Calculated properties

Q: What does MS1 give for Hf4SeS3Te4 in Cm (remark: doubtful: it includes the strain energy of another functional's geometry)?
A: The excess enthalpy over a mechanical mixture of P2/m HfSTe and P2/m HfSeTe is 0.340 meV/atom.